First-principles data

Q: What does HSE06-D3(BJ)//r2SCAN+rVV10 give for the etch step (*Ge)2(*SiH)Ge• + XeF2(g) → (*Ge)2(*SiH)GeF + XeF(g) (the dangling bond taking F from XeF2) on Si0.5Ge0.5(100)-2×1 with one H saturating the dangling bond of each dimer atom (lateral cell size: 1.22 nm²) (remark: its k-points omit Γ, so the gap may be too wide; one random arrangement of the alloy)?
A: The computed initial thin-slab band gap including surface states is 1.24 eV, the vacuum-referenced highest occupied eigenvalue of the slab prior to the step is -5.15 eV and the slab conduction band minimum (CBM) including surface states, relative to vacuum, before reaction is -3.92 eV.

Task: estimate the HSE06 hybrid DFT result for interstitial oxygen near the interface between amorphous Hf0.5Zr0.5O2 and the underlying amorphous SiO2 (4.0 Å into the amorphous Hf0.5Zr0.5O2 layer from interface #1, charge-+2 geometry bonded to 3 Hf + 1 O, charge--2 geometry bonded to 1 Hf + 1 Si) (remark: one site in one model; the glass itself may hold the carrier; includes a wider rearrangement of the stack; the defect moves or rebonds away from this site; not converged with the cell's size; this method missed its lab check; includes rebonding).
Answer: ΔQ (+2/0) 18.7 amu^½ Å

Task: estimate the DFT (PBEsol) result for H diffusion along the coincidence interface of Mo(110) with Ti(0001) (matched at 15:14 surface cells, rotated by 0.4°, Ti strained by 1.4% and -0.6%) (remark: the same calculation in r2SCAN missed its lab check; an idealized interface; a lower structure of the clean boundary exists).
Answer: substitutional hydrogen energy relative to the most stable hydrogen state there 2.53 eV

Q: What does transition-state theory on PBEsol with r2SCAN+rVV10's prefactor give for a single Ti adatom on single-layer WS2 with its in-plane lattice constant expanded by 1.5% in both directions (remark: the same calculation in r2SCAN+rVV10 missed its lab check on barriers)?
A: The k_hop per path along the easiest direction (T = 25 °C) is 140 s⁻¹, the k_hop per path along the easiest direction (T = 100 °C) is 22000 s⁻¹, the k_hop per path along the easiest direction (T = 250 °C) is 7.4e+06 s⁻¹ and the k_hop per path along the easiest direction (T = 400 °C) is 1.8e+08 s⁻¹.

Task: estimate the r2SCAN meta-GGA result for a near-interfacial V_O center in the SiO2 (amorphous)/β-Ga2O3(010) stack (at a depth of 1.5 Å in amorphous SiO2 from interface 1, 2-fold coordinated by Si) (remark: one site in one model; a metastable level in HSE06; includes a wider rearrangement of the stack; the same calculation in HSE06 missed its lab check).
Answer: ε(+2/+1) − E_VBM(β-Ga2O3) 2.00 eV and ε(+1/0) − E_VBM(β-Ga2O3) 0.10 eV

Task: estimate the r2SCAN on HSE06 geometries result for the N-N pair (N_O–N_O) in rutile GeO2 (#136) (charge 0, spin 1, about C2h symmetry, nucleus: O with 3 Ge at 1.88 to 1.91 Å, 2.68 Å from the atom with the most spin, mean of 4 alike) (remark: in a test radical the isotropic part was over 25% off the all-electron value).
Answer: isotropic ¹⁷O hyperfine constant A_iso -4.58 MHz and axial component of the ¹⁷O hyperfine tensor, (A∥ − A_iso)/2 -2.85 MHz

Task: estimate the HSE06 hybrid DFT result for N_Ge at a Ge dangling-bond site backed by three Ge atoms near the Ge(001)/GeO2 interface (1.4 angstroms inside the germanium from interface 2) (remark: one site in one model; shallow levels aren't counted).
Answer: equilibrium trap charge state with E_F at E_v of Ge 0.00 e and stable charge state at the Ge CBM -2 e

Q: What does r2SCAN+rVV10 on rev-vdW-DF2 geometries give for an ordered monolayer of the phosphonic acid C4H11O3P (R-PO(OH)2 → RPO3H* + ½ H2, R = butyl) on clean platinum (111) surface (2-molecule cell, 4.28 molecules/nm²) (remark: not checked against measurements)?
A: The grafting energy per molecule from the vapour onto the ungrafted surface (favourable when negative) is -1.27 eV and the substrate work function before coating is 5.84 eV.

Task: estimate the r2SCAN ΔSCF on r2SCAN+rVV10 geometries result for a C atom (bonded to H, 2 C and Co, and to Ru of the surface) of intact adsorbed CoCp2 on clean (110)-oriented RuAl surface (θ = 1.00 nm⁻²) (remark: its lab check passed, but had no case like this; partly dissociated, with a bond stretched by over 18%; may be in another magnetic state; at best metastable, as a reacted form is lower).
Answer: BE(C 1s) relative to the Fermi edge with single-line experimental calibration 284.15 eV

Q: What does r2SCAN meta-GGA give for oxygen vacancy near the a-La2O3/a-HfO2 interface (a-La2O3, 4.9 Å from interface 1, 4-La-bonded site, E_F at a-La2O3 VBM, chemical potential from the O2 molecule) (remark: one site in one model; a lower electronic state wasn't relaxed; not checked against measurements)?
A: The defect formation energy in charge state 0 is 6.00 eV.

Q: What does PBEsol ΔSCF on r2SCAN+rVV10 geometries give for a surface S atom (bonded to H and Ge, and to In of the adsorbate; 0.2 Å below the adsorbate-free surface's top heavy atom) beside the adsorbed product of the step S-H* + InMe3 → S-InMe2* + CH4 on (2×1)-reconstructed Ge(100) surface with one Ge–SH and one Ge–H per dimer, all Ge–SH on the same side of the row (θ = 0.78 nm⁻²) (remark: its lab check passed, but had no case like this; the product may have lower forms)?
A: The S 2p3/2 core-level binding energy (CLBE, from the surface's pre-adsorption vacuum level, aligned to one measured peak) is 167.79 eV.

Q: What does optB88-vdW//rev-vdW-DF2 give for the reaction Hf(NH)Br3* → HfBr3* + NH* on Hf/N-terminated HfN(100) (remark: this method puts whole depositions too far uphill)?
A: The reaction energy for separately adsorbed reactants and products is 2.20 eV.

Q: What does r2SCAN+rVV10 give for a Cl atom (in AlCl; bonded to Al; accepting an H bond from O) of the adsorbed product of the step O-H* + O-AlMeCl* → (O)2AlCl* + CH4 (earlier: AlMe2Cl monomer binds at O-H and loses Me as CH4) on amorphous InGaZnO4 with 6.9 OH groups/nm² (θ = 0.86 nm⁻²) (remark: one small patch, and a learned potential made the glass; the surface is metastable, as it has a lower form; the product may have lower forms)?
A: The length of the Cl–Al bond is 2.16 angstrom, the H-to-acceptor distance in the hydrogen bond received from oxygen is 2.32 angstrom and the height above the topmost non-hydrogen atom of the adsorbate-free surface is 0.9 angstrom.

Task: estimate the optB88-vdW//rev-vdW-DF2 result for the CHCHC* → CHC* + CH* step on Al-terminated D0₂₃ ZrAl3(110) (remark: the same calculation in rev-vdW-DF2 missed its lab check).
Answer: activation barrier relative to the adsorbed reactant 1.32 eV

Task: estimate the LAK ΔSCF on r2SCAN geometries result for a Ga atom (neighbours O at 1.83, 1.87, 2.00 and 2.11 Å; H at 1.71 Å; nearest metal In at 2.87 Å; 1.71 Å from the defect) at an O vacancy holding one H (charge +1; as H on metal; the missing O was bonded to 3 In and 1 Ga; nearest metals Ga at 1.9 Å, In at 2.2 Å, In at 2.3 Å, In at 2.7 Å and Zn at 3.0 Å) in amorphous In-Ga-Zn oxide (In:Ga:Zn = 3:1:2) (remark: not checked against measurements; a learned potential made the glass; without the cell's charged background, about 0.2 eV higher per unit of positive charge).
Answer: XPS chemical shift ΔE_b of the Ga 2p level relative to its mean in the defect-free film 0.03 eV

Task: estimate the r2SCAN+rVV10//rev-vdW-DF2 result for the reaction C6H6* → cyclo[CCHCHCHCHCH]* + H* on Si-terminated tetragonal WSi2(112) precovered with 14.5 Si per nm² (periodic surface cell of 1.24 square nanometres) (remark: the same calculation in rev-vdW-DF2 missed its lab check on clean surfaces' barriers; the search may have missed a lower arrangement of the layer).
Answer: E_TS relative to the gas-phase reactant 0.02 eV and change in transition-state energy from the clean surface, with both energies relative to the gas -0.30 eV

Q: What does r2SCAN+rVV10//rev-vdW-DF2 give for the reaction Al(CH3)* → Al* + CH3* on Al-terminated Al3Ta(110) precovered with 17.2 Al per nm² (1.4 nm² cell) (remark: the same calculation in rev-vdW-DF2 missed its lab check on clean surfaces' barriers; the saddle has no imaginary mode on a rigid slab)?
A: The activation barrier relative to the adsorbed reactant is 0.90 eV and the change in transition-state energy from the clean surface, with both energies relative to the gas is 0.01 eV.

Q: What does r2SCAN molecular dynamics give for the F recoil in AlF3 (α-AlF3, 2-fold coordinated by Al, 176-atom supercell at 0 K, recoil along [0.76 0.24 -1 0.91], 28° from the nearest bond direction, impact parameter 0.7 Å to the F atom 5.0 Å ahead)?
A: The peak kinetic energy of the most energetic secondary recoil for a primary recoil of 35.7 eV is 9.1 eV, the peak kinetic energy of the most energetic secondary recoil for a primary recoil of 42.8 eV is 11.9 eV, the peak kinetic energy of the most energetic secondary recoil for a primary recoil of 46.9 eV is 13.3 eV and the peak kinetic energy of the most energetic secondary recoil for a primary recoil of 51.4 eV is 15.0 eV.

Task: estimate the r2SCAN+rVV10 on rescaled rev-vdW-DF2 geometries result for In substituting for one Ti atom at a depth of 5.1 Å in Si/Ti-terminated TiSi(210) (b shortest, a longest axis (b < c < a)) (remark: the same calculation in rev-vdW-DF2 missed its lab check on pure metals).
Answer: E_form(In_Ti) with respect to InH3(g) − 3/2 H2(g) and solid Ti 2.16 eV

Q: What does r2SCAN meta-GGA give for a C dangling bond (backed by three C, a C on a Si site of the top layer) with added S near the interface of SiO2 on the polar faces of 4H-SiC (model 4) (1.1 Å into the 4H-SiC from interface 1, the Si face, (0001), of 4H-SiC against SiO2) (remark: one site in one model; the site was built around H, so may be tight; a lower structure may be missing; a nearby site is lower; a lower state of another sort isn't counted; its depth differs with its charge; not checked against measurements)?
A: The detachment energy of sulfur as a free atom, with the charge state staying at +1 is 1.02 eV.

Task: estimate the ωB97X-D3(BJ) result for Ti(CH3)Cl3 + SiF2 → Ti(SiF2CH3)Cl3 (insertion, gas phase).
Answer: ΔS_rxn at 298 K and 1 bar -162.1 J/(mol K) and ΔZPE_rxn 10.8 kJ mol⁻¹

Q: What does RPBE on r2SCAN geometries give for K on the Si site (K_Si) in Ni2Si (#62) (chemical potentials bounded by the elemental phases or spontaneous vacancy formation, competing compounds not considered) (remark: not checked against measurements)?
A: The heat of solution of bulk potassium at the Ni-rich limit is 4.39 eV and the heat of solution of bulk potassium at the Si-rich limit is 5.93 eV.

Task: estimate the transition-state theory with Eckart tunneling on PW6B95-D3(BJ)//ωB97X-D3(BJ) result for the reaction of Ni(CH2CHCH2)2 with HI to form Ni(CH2CHCH2)I and CH3CHCH2 in the gas phase (remark: the same calculation in ωB97M-V missed its lab check on rates).
Answer: log10 of the bimolecular rate constant in cm³/(molecule·s) at 100 °C (high-pressure limit) -15.3, log10 of the bimolecular rate constant in cm³/(molecule·s) at 200 °C (high-pressure limit) -14.8, log10 of the bimolecular rate constant in cm³/(molecule·s) at 300 °C (high-pressure limit) -14.5 and log10 of the bimolecular rate constant in cm³/(molecule·s) at 400 °C (high-pressure limit) -14.2

Q: What does DD-RSH-CAM give for Be on the Zr site (Be_Zr) in tetragonal ZrO2?
A: The triple donor level (2+/3+) above E_v is 2.20 eV, the triple donor level (2+/3+) below E_c is 4.44 eV, the transition level (2-/2+) above E_v is 2.33 eV and the transition level (2-/2+) below E_c is 4.31 eV.

Q: What does RPBE ΔSCF on r2SCAN+rVV10 geometries give for a C atom (bonded to H, 2 C and Hf, and to 3 Ta of the surface) of intact adsorbed HfCp(NMe2)3 on bare Ta(110) surface (θ = 0.81 nm⁻²) (remark: not checked against measurements; partly dissociated, with a bond stretched by over 18%)?
A: The core-level C 1s binding-energy shift (relative to C bonded to H, 2 C and Hf in gaseous HfCp(NMe2)3, after adding the adsorbate-free surface's work function) is 0.06 eV.

Q: What does r2SCAN+rVV10 give for a short-circuited Mo(110)/wurtzite Al0.67Sc0.33N(0001)/Mo(110) capacitor (8 cation planes thick, ordered alloy with zigzag chains of the rarer cation, bcc Mo strained to fit the film, abrupt single-domain model, with 1/3 N removed for each outermost cation at its top interface, polarized toward the top interface, planes counted from the interface that the polarization points away from) (remark: not checked against measurements)?
A: The DOS at the Fermi level in cation layer 1 is 0.042 per eV per cation, the DOS at the Fermi level in cation layer 2 is 0.0047 per eV per cation, the DOS at the Fermi level in cation layer 3 is 0.00062 per eV per cation, the DOS at the Fermi level in cation layer 4 is 0.00014 per eV per cation, the DOS at the Fermi level in cation layer 5 is 0.00044 per eV per cation and the DOS at the Fermi level in cation layer 6 is 0.0036 per eV per cation.

Q: What does LAK ΔSCF on r2SCAN geometries give for an added O atom (bonded to 6 Ti at 2.18 to 2.21 Å; 4.2 Å into the electrode from the electrode's outer plane) at O on N's site (4.2 Å into the electrode from the electrode's outer plane) in a stack of m-phase HfO2(010) film between TiN(001) contacts (remark: atoms' shifts narrowly missed their lab check; one small model of the interface; the stack has a lower, rebuilt form; the shift's zero is unsure by a few tenths of an eV; includes this model's interface dipole)?
A: The O 1s CLS vs. the average BE 3–5.5 Å from the metal in defect-free m-HfO2(010) is -0.03 eV.

Task: estimate the r2SCAN on HSE06 geometries result for the Zn-Li pair (Zn_Si–Li_i) in diamond cubic Si (#227) (charge 0, spin 1/2, about C1 symmetry, nucleus: Si with 4 Si at 2.36 to 2.37 Å, 5.91 Å from the atom with the most spin) (remark: probably depends on the cell's size; the isotropic part lacks core polarization).
Answer: ²⁹Si isotropic hf coupling (A_xx + A_yy + A_zz)/3 -8.56 MHz and anisotropic ²⁹Si hyperfine constant b (A∥ = a + 2b) -4.14 MHz

Task: estimate the r2SCAN meta-GGA result for Si hopping between interstitial positions in θ-Al2O3 (#12) (path: the lowest for long-range travel along one line, charge 0) (remark: not checked against measurements).
Answer: diffusion barrier at -1.5% volume change under isotropic (hydrostatic) strain 0.308 eV, diffusion barrier at +1.5% volume change under isotropic (hydrostatic) strain 0.352 eV, activation energy for migration under -2% biaxial strain in the (001) plane 0.244 eV, activation energy for migration under +2% biaxial strain in the (001) plane 0.354 eV, migration energy at -1% strain under uniaxial stress along [100] 0.344 eV and migration energy at +1% strain under uniaxial stress along [100] 0.321 eV

Task: estimate the LC-ωPBE-D3(BJ)/SMD//B3LYP-D4 result for the HCl + GeF3(NH2) reaction yielding NH3 + GeF3Cl in water (pure water as a continuum only, non-dissociated solutes at 1 mol/L) (remark: checked against only a few measurements).
Answer: ΔG of reaction (25 °C) -8.9 kJ mol⁻¹

Q: What does harmonic transition-state theory on RPBE//rev-vdW-DF2 give for MoO2Br2* → MoO2Br* + Br* on Mo(321) already carrying 5.4 × 10¹⁴ Al adatoms/cm² (periodic surface cell of 1.11 square nanometres) (remark: may be too fast, as any rise to the separated fragments isn't counted)?
A: The log10 of the fraction of gas-phase collisions with the surface that lead to reaction at 300 °C is 0.0.

Task: estimate the r2SCAN meta-GGA result for the La-Ta pair (La_Zr–Ta_Hf) in HfZrO4 (#7) (0 charge state, polar o-phase, Hf and Zr ordered on alternate (001) planes) (remark: such values missed their lab check).
Answer: O 1s binding energy shift relative to defect-free bulk in the initial-state approximation (single atom 3.9 Å from the defect centre) -0.26 eV and O 1s binding energy shift relative to defect-free bulk in the initial-state approximation (single atom 4.2 Å from the defect centre) -0.21 eV